Computed values

formula & symmetry & functional & remark & hole mass (harmonic mean over directions) [m_e] \\
\hline
Rb2SnHg2Te4 & C2/m, #12 & r²SCAN & doubtful & 0.721 \\
Cs2LiRhBr6 & P-3m1, #164 & r²SCAN & doubtful & 2.736 \\
BaCa2SeO6 & R-3, #148 & GGA-PBEsol & doubtful & 3.137 \\
strontium scandate & Ama2, #40 & r2SCAN+rVV10 & - & 4.364 \\
BeZn4S3Se2 & R3m, #160 & r2SCAN+D3(BJ)-ATM & - & 0.431 \\
Rb2Ca2SbBi & P4mm, #99 & AK13 & doubtful & 5.261 \\
RbHgBiCl6 & P312 & r²SCAN & doubtful & 8.731 \\
KLaSn2O6 & Imm2 & GGA-PBEsol & - & 1.637 \\